At the PBE level, tetragonal Hf₂TiIr₅B₂ (P4/mbm, #127) shows a formation enthalpy of -0.8 eV atom⁻¹.
According to PBE, tetragonal Hf₂ZnGa₅ (P4/mmm, #123) has a magnetic moment of 0.0 μ_B/atom.
According to PBE, rhombohedral Ta₆Os₃Cu (R3m, #160) has a formation enthalpy of -0.2 eV atom⁻¹.
According to r2SCAN+U, monoclinic CaCoTc₂O₆ (Pc, #7) has an average volume per atom of 11 Å³/atom.
At the r2SCAN+rVV10 level, hexagonal CsTiCl₃ (P6₃/mmc, #194) shows a formation enthalpy of -2.1 eV atom⁻¹. Experimentally, it has a formation enthalpy of -245.7 kcal/mol, or -2.131 eV/atom.
At the r2SCAN level, orthorhombic ZnPt₃O₆ (Cmmm, #65) shows an average volume per atom of 11 Å³/atom.
According to PBE, orthorhombic TaV₃B₄ (Pmm2, #25) has a bulk modulus of 273 GPa.
According to r2SCAN, hexagonal SnTaS₂ (P6₃/mmc, #194) has a mass per unit volume of 7.18 g/cm3, a decomposition energy (negative if stable) of 5 meV atom⁻¹ and an electronic density of states at the Fermi level N(EF) of 0.27 per eV per atom. As measured, SnTaS2 (P63/mmc) has a density of 7.31 g/cm³ (density from cell, neutron powder diffraction).
According to r2SCAN+U, MnPa2O6 (I4/mmm) has a formation enthalpy of -3.5 eV atom⁻¹.
At the r2SCAN level, rhombohedral ThHfTa₂C₄ (R3̄m, #166) (non-spin-polarized) shows an average volume per atom of 13 Å³/atom.
According to r2SCAN, cubic ordered LiBr₀.₂₅Cl₀.₇₅ (Pm3̄m, #221) has a mass per unit volume of 2.51 g/cm3, a decomposition energy (negative if stable) of 14 meV atom⁻¹ and a cohesive energy of 3.42 eV atom⁻¹.
At the r2SCAN level, cubic HfAuIn (F4̄3m, #216) shows a mass per unit volume of 12.25 g/cm3 and a cohesive energy of 4.58 eV atom⁻¹.
According to r2SCAN, tetragonal LaMnCuGe₂ (P4/nmm, #129) has a computed band gap Eg of 0.0 eV.
According to r2SCAN+rVV10, Sr2ZrCl8 (C2/c) has a magnetic moment of 0.0 μ_B/atom.
According to r2SCAN, monoclinic Ca₂ScIrO₆ (C2/m, #12) has an average volume per atom of 12 Å³/atom.
According to r2SCAN, orthorhombic GdRhBi (Pnma, #62) has a formation enthalpy of -0.8 eV atom⁻¹.
At the r2SCAN+rVV10 level, elpasolite Cs₂LiLaCl₆ shows a shear elastic modulus of 12.4 GPa and a Young's modulus (Y) of 32 GPa.
According to r2SCAN, monoclinic Ba₂SrWO₆ (P2₁/c, #14) has a formation enthalpy of -3.0 eV atom⁻¹.
According to r2SCAN+rVV10, Bi2Cd3I12 (P622) has a mass per unit volume of 3.53 g/cm3, a decomposition energy (negative if stable) of 99 meV atom⁻¹ and a cohesive energy of 2.08 eV atom⁻¹.
According to r2SCAN, cubic Ti₂ReNi(111) (Fm3̄m, #225) (different surface termination) has a surface energy of 2.6 J/m².
At the r2SCAN level, Li5Ir2P (P4/mmm) (no spin) shows an average volume per atom of 13 Å³/atom.
At the r2SCAN level, orthorhombic Na₂HgCl₄ (Imma, #74) shows a mass per unit volume of 3.63 g/cm3, a decomposition energy (negative if stable) of 19 meV atom⁻¹ and a cohesive energy of 2.64 eV atom⁻¹.
According to HSE06, orthorhombic ScAl₂N₃ (Cmc2₁, #36) has an average volume per atom of 11 Å³/atom.
At the HSE06+D3 level, hexagonal GaI₃ (P6₃/mmc, #194) shows a formation enthalpy of -0.3 eV atom⁻¹. In experiments on GaI3 (phase not stated), the formation enthalpy is -57.2 kcal/mol (298 K).